{"formula": "Al6Cu2Pt3Rh", "sg": "I4mm", "case": "under biaxial strain of +2% in the (001) plane, other dimensions fixed", "xc": "r2SCAN", "calculated band gap [eV]": 0.00}
{"formula": "CdOTe2Zn2", "sg": "Imm2", "xc": "AM05", "calculated band gap [eV]": 0.00}
{"formula": "ClF4NO", "sg": "I4cm", "case": "pressurized to 3 GPa", "xc": "HSE06+D3", "calculated band gap [eV]": 3.90}
{"formula": "AuBCa2", "sg": "R3m", "xc": "rSCAN", "calculated band gap [eV]": 0.00}